First-principles data

crystal, symmetry, system, method, remark, result
HfSiC2, "P3m1, trigonal", -, LDA, doubtful, static relative permittivity 18.1
Cd5S2SeTe2(11-20), "R3m, rhombohedral", 8.7 Å film, PBEsol, -, avg. NN distance r_NN 2.593 angstrom; film thickness t from the outermost nuclear positions 7.655 angstrom; minimum interatomic distance 2.463 angstrom
Ta3Hf4TiSi8, "Pmm2, orthorhombic", -, PET-OMat-S (machine-learned potential), -, maximum zone-centre vibrational frequency of the computational cell 374.0 cm^-1
GdYSb2, R-3m, -, PET-OMat-S (machine-learned potential), -, Voigt–Reuss–Hill shear modulus 30.17 GPa; modulus of elasticity (Hill average) 76.57 GPa; elastic stiffness constant C11 93.63 GPa; elastic stiffness constant C12 30.14 GPa; elastic stiffness constant C13 42.05 GPa; elastic stiffness constant C33 81.33 GPa